{"formula": "Ta37As5Se12", "sg": "P4mm, #99", "xc": "r²SCAN+rVV10", "magnetization M [μ_B/atom]": 0.0}